{"compound": "TiRuAl2", "space_group": "F-43m", "system": "+1.5% biaxial strain in the (111) plane", "method": "r²SCAN", "hole mass (harmonic mean over directions) [m_e]": 0.585, "energy relative to the unstrained cell [meV/atom]": 7.048, "mean in-plane stress, positive in tension [GPa]": 5.395}
{"compound": "triclinic C₃H₆N₁₀O₃", "space_group": "P1", "system": "at a pressure of 8 GPa", "method": "rVV10", "hole mass (harmonic mean over directions) [m_e]": 1.817}